compound	symmetry	system	theory	remark	result
K2Sc2Bi2S	#139	-	r2SCAN+rVV10	-	electronic density of states near the Fermi level (within about 0.2 eV) 0.179 states/eV per atom
MoPtAu	#65	-	r2SCAN	-	electronic density of states near the Fermi level (within about 0.2 eV) 0.666 states/eV per atom; Hill-averaged shear modulus GH 76.75 GPa; VRH-averaged elastic modulus E 206.6 GPa; Poisson's ratio (Hill) 0.346; vL (polycrystal) 4.386 km s⁻¹; polycrystalline transverse sound velocity 2.128 km s⁻¹
Zn3N2	#167	-	PBEsol	-	electronic density of states near the Fermi level (within about 0.2 eV) 0.049 states/eV per atom
WRu4NiAl2	#166	ε_biax = +2.4% in the (10-10) plane	LDA	-	electronic density of states near the Fermi level (within about 0.2 eV) 0.737 states/eV per atom
Ti2Co3Mg2	#160	in the unit cell of Ti2Co3Al2	PBEsol	-	electronic density of states near the Fermi level (within about 0.2 eV) 1.054 states/eV per atom; DOS spin polarization near EF -16.20 %; maximum spin magnetic moment on a single atom 1.041 Bohr magnetons
MnAl2B2	P4/mbm	-	MGGAC	-	electronic density of states near the Fermi level (within about 0.2 eV) 0.333 states/eV per atom; DOS spin polarization near EF -50.11 %; maximum spin magnetic moment on a single atom 2.506 Bohr magnetons
Zr2Ag5	#139	-	AM05	-	electronic density of states near the Fermi level (within about 0.2 eV) 0.454 states/eV per atom
BaGaSiF	P4/nmm	-	LDA	-	electronic density of states near the Fermi level (within about 0.2 eV) 0.146 states/eV per atom
LaIrSi2	#63	-	optB88-vdW	-	electronic density of states near the Fermi level (within about 0.2 eV) 0.533 states/eV per atom
LaTa2Ge2	I4/mmm	+1.5% biaxial strain in the (100) plane	vdW-DF-cx	-	electronic density of states near the Fermi level (within about 0.2 eV) 0.347 states/eV per atom
Ca2SnPbAsP	P4mm	+1% biaxial strain in the (001) plane	r2SCAN	-	electronic density of states near the Fermi level (within about 0.2 eV) 0.232 states/eV per atom; strain-induced change in total energy 2.000 meV atom⁻¹; ⟨σ∥⟩ (tension positive) 1.133 GPa
Ti3Ru2Al	#123	-	HSE06	-	electronic density of states near the Fermi level (within about 0.2 eV) 0.417 states/eV per atom; Hill-averaged shear modulus GH 98.04 GPa; VRH-averaged elastic modulus E 251.8 GPa; elastic stiffness c11 349.3 GPa; elastic stiffness c12 98.93 GPa; elastic stiffness c13 153.5 GPa
Ti6AlSnC2	#225	-	HISS	-	electronic density of states near the Fermi level (within about 0.2 eV) 0.442 states/eV per atom
V3Zn2	#139	+1.5% uniaxial deformation along [110]	N12	-	electronic density of states near the Fermi level (within about 0.2 eV) 0.845 states/eV per atom; strain-induced change in total energy -0.301 meV atom⁻¹; uniaxial stress (tension positive) -0.586 GPa
AgTeS2	#31	P = 2 GPa	HSE06	-	electronic density of states near the Fermi level (within about 0.2 eV) 0.117 states/eV per atom
B4N2PSb	#8	-	r2SCAN-L	-	electronic density of states near the Fermi level (within about 0.2 eV) 0.143 states/eV per atom
Cr2PdTe6	#162	+1% uniaxial deformation along [11-20]	optB88-vdW	-	electronic density of states near the Fermi level (within about 0.2 eV) 0.438 states/eV per atom; DOS spin polarization near EF 33.42 %; maximum spin magnetic moment on a single atom 2.739 Bohr magnetons
VIr4Pd3	#139	-	HSE06	-	electronic density of states near the Fermi level (within about 0.2 eV) 0.607 states/eV per atom; Hill-averaged shear modulus GH 144.3 GPa; VRH-averaged elastic modulus E 370.8 GPa; elastic stiffness c11 450.6 GPa; elastic stiffness c12 216.2 GPa; elastic stiffness c13 209.2 GPa
Fe3Co4Si	#123	-	PBEsol+SOC	-	electronic density of states near the Fermi level (within about 0.2 eV) 0.781 states/eV per atom; maximum spin magnetic moment on a single atom 2.730 Bohr magnetons; maximum on-site orbital magnetic moment (absolute value) 0.060 Bohr magnetons
Ti3Co2Cu	#123	applied [001]–[100] shear of +1.5%	LDA (VWN)	-	electronic density of states near the Fermi level (within about 0.2 eV) 1.217 states/eV per atom
MnCr5	#65	-	PBEsol	doubtful	electronic density of states near the Fermi level (within about 0.2 eV) 0.910 states/eV per atom; maximum spin magnetic moment on a single atom 0.432 Bohr magnetons
Ta2WMo6	C2/m	+1% uniaxial strain along [001]	r2SCAN	-	electronic density of states near the Fermi level (within about 0.2 eV) 0.460 states/eV per atom; strain-induced change in total energy 1.480 meV atom⁻¹; uniaxial stress (tension positive) 3.048 GPa
V3CrC4	#123	-	r2SCAN+rVV10	-	electronic density of states near the Fermi level (within about 0.2 eV) 0.617 states/eV per atom
PdGeSe4	#10	ε_biax = +3% in the (100) plane	HSE06+D3(BJ)	-	electronic density of states near the Fermi level (within about 0.2 eV) 0.094 states/eV per atom